| Crystal | Space group | Theory | Result | experimental value |
|---|---|---|---|---|
| Al2GeTe2 | P-3m1 | r2SCAN+rVV10 | calculated density 4.31 g cm⁻³; decomposition energy (negative if stable) 2 meV/atom; cohesive energy (E_coh) 3.68 eV per atom | - |
| monoclinic TaTe2 | C2/m | r2SCAN+D4 | calculated density 8.92 g cm⁻³; decomposition energy (negative if stable) -41 meV/atom; total DOS at the Fermi energy 0.35 per eV per atom | density 9.4 g/cm³ |
| Sc4Bi3Sb | Pm-3m | r2SCAN+rVV10 | calculated density 7.31 g cm⁻³; decomposition energy (negative if stable) 7 meV/atom; cohesive energy (E_coh) 4.33 eV per atom; total DOS at the Fermi energy 0.16 per eV per atom | - |
| TiNF | Pmmn | rev-vdW-DF2 | calculated density 3.83 g cm⁻³; decomposition energy (negative if stable) 75 meV/atom | - |
| BaLa3W3ReN12 | R3 | r2SCAN | calculated density 9.16 g cm⁻³; decomposition energy (negative if stable) 53 meV/atom | - |
| Zr4InAl3C5Bi2 | P-6m2 | r2SCAN | calculated density 6.97 g cm⁻³; cohesive energy (E_coh) 5.81 eV per atom; total DOS at the Fermi energy 0.25 per eV per atom | - |
| Ca2BeZn3P4 | P-3m1 | r2SCAN | calculated density 3.72 g cm⁻³; decomposition energy (negative if stable) 18 meV/atom; cohesive energy (E_coh) 3.42 eV per atom | - |
| rock-salt SnTe | - | r2SCAN+rVV10 | calculated density 6.46 g cm⁻³; decomposition energy (negative if stable) -39 meV/atom; cohesive energy (E_coh) 3.27 eV per atom | density 6.5 g/cm³, cohesive energy 568 kJ/mol (heats of formation) |
| Mg2ZnBeTe4 | Pm | r2SCAN+rVV10 | calculated density 4.84 g cm⁻³; decomposition energy (negative if stable) 121 meV/atom; cohesive energy (E_coh) 3.03 eV per atom | - |
| 2H-SiC | - | r2SCAN | calculated density 3.22 g cm⁻³; cohesive energy (E_coh) 6.43 eV per atom | density 3.18 g/cm³ (α (2H), single crystal, whiskers); SiC (phase not stated): cohesive energy 1227 kJ/mol (0 K) |
| Th2Tc2CoNiSi4 | Ibam | r2SCAN | calculated density 8.79 g cm⁻³; decomposition energy (negative if stable) 8 meV/atom; cohesive energy (E_coh) 6.00 eV per atom; total DOS at the Fermi energy 0.53 per eV per atom | - |
| AuTh2Nb3O12 | C2/c | r2SCAN | calculated density 7.55 g cm⁻³; cohesive energy (E_coh) 6.84 eV per atom | - |